Simulation summary

With DFT-r2SCAN, we obtain for the (001) face of Mn₅Sc₂S₈ [I4̄m2] a surface energy σ of 0.54 J/m². With r2SCAN+U, we obtain for Nd₃Ni₂TaO₉ [P2₁/c] a V/N of 12.3 Å³ per atom. With DFT-r2SCAN, we obtain for ScRhSe [F4̄3m] a bulk modulus of 125 GPa. Calculations on Mn₂Cu₄Ga₉ [P3̄m1] with DFT-r2SCAN yield a shear modulus of elasticity of 47 GPa and a Young modulus of 121 GPa. Calculations on Pb₄MgSeS₄ [C2/m] with r2SCAN+rVV10 yield a theoretical density of 7.01 g cm⁻³, an E_hull (compound itself excluded from the hull) of 43 meV/atom and a crystal binding energy relative to isolated atoms of 3.76 eV/atom. Calculations on the (101) face of CaCu₄Si₃ [P4/mmm] with DFT-r2SCAN yield a vacuum work function of 3.30 eV. Calculations on hafnium oxysulfide [P2₁3] (temperature: 300, carriers: holes, doping: 19) with DFT-r2SCAN yield a second-best-axis μ_p at room temperature computed with AMSET of 35 cm²/(V s), a fraction of hole scattering due to polar phonons in the pure crystal at room temperature of 91 %, an intrinsic hole–polar-phonon scattering rate at room temperature of 39.7 per ps, an AMSET-calculated mobility at room temperature for a hole concentration of 10¹⁹ cm⁻³ of 38 cm²/(V s), a σ (p = 10¹⁹ cm⁻³, 300 K, AMSET) of 60 S/cm and a doping-optimised p-type AMSET power factor along the most favourable axis at room temperature of 21.9 μW/(cm K²). Calculations on Cs2AlOHF5 [C2/m] with r2SCAN+rVV10 yield a shear modulus of elasticity of 18 GPa and a Young modulus of 46 GPa. With HSEsol, we obtain for Tl₂Hg₄GaCl₉ [P1̄] a theoretical minimum direct band gap of 4.13 eV, a theoretical band gap with SOC of 3.88 eV, a theoretical density of 5.13 g cm⁻³ and an E_hull (compound itself excluded from the hull) of 23 meV/atom. Calculations on the (0001) surface of 3R-MoSe2 [R3m] with r2SCAN+rVV10 yield a surface energy σ of 0.19 J/m². Calculations on Mg₂W₃O₈ [P6₃mc] (temperature: 300) with DFT-r2SCAN yield a max. principal κ_L (300 K, BTE, r2SCAN) of 24.05 W/(m·K), a lattice contribution to the thermal conductivity at room temperature (directional average, single isotope per element, r2SCAN + BTE) of 20.19 W/(m·K), a four-phonon scattering fraction for heat-carrying modes at room temperature from the Boltzmann transport equation with r2SCAN of 1.6 %, a phonon MFP at 50% of cumulative κ_L at room temperature from the Boltzmann transport equation with r2SCAN of 103.5 nm, a lattice contribution to the thermal conductivity along a at room temperature (Boltzmann transport, r2SCAN functional) of 24.05 W/(m·K) and a component of the lattice thermal conductivity tensor along b at room temperature (DFT-r2SCAN, BTE) of 24.05 W/(m·K). Calculations on Cs₂HgPdF₆ [Fm3̄m] with DFT-HSE06 yield a theoretical band gap E_g of 2.45 eV.